Simulation summary

Crystal, Symmetry, Theory, ρ_calc [g/cm3], Cohesive energy of the solid [eV/atom]
Ba2 O5 Pd1 Ti1, P4/mmm, r²SCAN+rVV10, 6.70, 5.90